MN15-L predicts that AgAsSe (Pnma) (remark: doubtful) has a refractive index at 589 nm of 3.308.

r²SCAN+SOC predicts that neutral Vac_Pt (next to 8 Al and 2 Ir) in IrPt2CuAl8 (C222) (pure-element reservoirs, 36-atom supercell) (remark: doubtful: it includes the strain energy of another functional's geometry) has a defect formation energy of 1.96 eV.

r2SCAN gives Ti3Ir2Sn3 (P-62m) an electronic density of states near the Fermi level (within about 0.4 eV) of 0.689 states/eV per atom.

HSE06 gives Ni_Ir in FeIr4Co3 (C2/m) (site fraction 1/16) an electronic density of states near the Fermi level (within about 0.4 eV) of 0.529 states/eV per atom, a DOS spin polarization near E_F of 2.55 %, a M_tot per cell of 49.34 μ_B and a highest spin magnetic moment among all atomic sites of 3.541 μ_B.

SCAN+rVV10 predicts that the (111) facet of PuRh3 (Pm-3m) (4.5 Å slab) (remark: doubtful: it includes the strain energy of another functional's geometry) has an E_surf of 2.29 J/m².

PBEsol gives BaCa2Au2 (Cmc2_1) a G_VRH of 10.87 GPa, a VRH Young's modulus of 29.62 GPa, a Poisson's ratio (Hill) of 0.363, a longitudinal sound speed in the polycrystalline material of 2.740 km/s, a polycrystalline transverse sound velocity of 1.272 km/s and a Debye characteristic temperature from elastic data of 136.9 K.

r2SCAN predicts that Cu_Fe in Nb2Fe3Co (P6_3/mmc) (site fraction 1/18) has an a of 4.878 Å, a lattice parameter c of 7.882 Å, a ⟨d_NN⟩ (dopant site, 6-fold coordination) of 2.464 Å and a ΔV/V (per-atom volumes) of -0.279 %.

r2SCAN predicts that a neutral Mn vacancy in MnFe2Ni (P-6m2) (36-atom cell, from the pure elements) has a defect formation energy of 1.33 eV.

HSE06 predicts that SrCuMnTe3 (P2_1/m) has an electronic density of states near the Fermi level (within about 0.4 eV) of 0.402 states/eV per atom, a DOS spin polarization near E_F of 70.95 % and a highest spin magnetic moment among all atomic sites of 4.494 μ_B.

PBEsol predicts that neutral Vac_Au (site 2 of 2) in AuTlSb (Pna2_1) (pure-element reservoirs, 24-atom supercell) has a defect formation energy of 0.69 eV.

r²SCAN+rVV10 predicts that Hf8Ni4As3P (Cm) has an electronic density of states near the Fermi level (within about 0.4 eV) of 0.578 states/eV per atom.

r²SCAN+rVV10 gives an atomically thin sheet of ordered Hf0.5Zr0.5S1.5Se0.5 (C2/m) (1-layer slab) (remark: doubtful: it includes the strain energy of another functional's geometry) a formation energy from the elements of -1.73 eV atom⁻¹.